Calculated properties

rev-vdW-DF2 predicts that the reaction Al(N(CH3)2)3F* → Al(N(CH3)2)3* + F* on Al/Ru-terminated RuAl(110) (remark: this method missed its lab check; a much lower path may exist) has an energy barrier for the surface reaction from the adsorbed initial state of 1.15 eV.